interstitial C at the coincidence interface of C54 TiSi2(001) with bcc Ta(110), one solute atom per 1.18 nm², matched at 6:15 surface cells, rotated by 10.7°, Ta strained by 1.6% and 0.2%, with a the shortest axis and c the longest
functional: DFT (PBEsol)
remark: the same calculation in r2SCAN missed its lab check; an idealized interface, with no sites tried inside the Ta; the conductor would break within itself first
Rice-Wang strengthening energy per solute atom (positive = strengthening, negative = embrittling), solute remaining on the TiSi₂ surface: 0.97 eV

La-doped wurtzite GaN with La on 8.33% of cation sites, (0001) growth plane, +2% biaxial strain, one quasi-random Ga₄₄La₄N₄₈ simulation cell, free of domain walls
functional: DFT-LDA
remark: not checked against measurements
stiffness matrix element C11: 279 GPa
stiffness matrix element C12: 107 GPa
stiffness matrix element C13: 97 GPa
stiffness matrix element C33: 312 GPa
stiffness matrix element C44: 83 GPa

Ti-substituted ZrO₂ with the tetragonal P42/nmc structure and an Ti cation fraction of 6.25%, lattice-matched to the polar phase's (111) plane under -2% biaxial strain, own minimum-energy orientation, cation disorder from a single Zr₃₀Ti₂O₆₄ SQS
functional: r²SCAN+rVV10
remark: not checked against measurements
shortest edge length of the pseudo-cubic unit cell: 5.062 Å
pseudocubic lattice parameter bpc, with apc ≤ bpc ≤ cpc: 5.068 Å
maximum pseudocubic lattice parameter: 5.225 Å

organosilicate glass (SiCOH) with one methyl group to each Si (modelled as Si22C22O33H66), reaction Si-CH3 + NH3 → Si-NH2 + CH4 of one molecule with one Si-CH3 bond, at one 1.84 Å bond picked for a low transition state, with the attacked Si bonded to 3 O and 1 C, and the leaving C to 3 H and 1 Si at angles of 111°, 111° and 112° to the bond
functional: r²SCAN+rVV10
remark: barely checked against measurements; the glass is a bond-switching model; probably about 0.2 eV too low, to judge by coupled cluster on molecules
ETS (vs. free gas + empty glass): 1.67 eV
energy barrier relative to the most stable pre-reaction complex at the bond: 1.99 eV

SiH3(NiPr2) adsorbed on fluorinated wurtzite ZnO(10-10), with 11.9 F per nm², coverage 0.75 per nm², intact
functional: r²SCAN+rVV10
remark: the surface is metastable, as it has a lower form; a bond of the surface opens
Q_Bader(adsorbate), net: 0.22 e
adsorption-induced vacuum level shift: -1.62 eV

cobalt metal (Co) (Fm3̄m), interstitial C atom (Cᵢ), ferromagnetic, energetically preferred site, C with 6 Co neighbors
functional: RPBE
q_Bader(C): -0.93 e
C Bader volume: 7.4 Å³
atomic magnetic moment of carbon: 0.11 μ_B
total magnetic moment difference M_defect − M_perfect: -3.2 μ_B

amorphous InGaZnO₄ quenched at 3 K/ps, O atom (bonded to 1 In, 1 Ga and 1 Zn; 2.49 Å from the defect) at an O vacancy holding two H (charge +2; as one H on metal and a hydroxyl; the missing O was bonded to 2 In and 1 Zn; nearest metals In at 2.1 Å, Zn at 2.1 Å, In at 2.2 Å, Ga at 2.9 Å and Zn at 3.4 Å)
functional: r2SCAN meta-GGA
remark: not checked against measurements; a learned potential made the glass; without the cell's charged background, about 0.2 eV higher per unit of positive charge; with the core hole its sign may differ
O 1s binding energy shift in the initial-state approximation, relative to the O mean in the pristine film: -0.19 eV
change in the atom's initial-state O 1s binding energy on introducing the defect: 0.14 eV

hafnium zirconate (HfZrO₄) (P1̄), interstitial B atom (Bᵢ), ordered phase of the alloy
functional: HSE06 hybrid DFT
remark: a lower state may be missing; this method missed its lab check
highest stable charge state: 3 e
minimum stable charge state: -1 e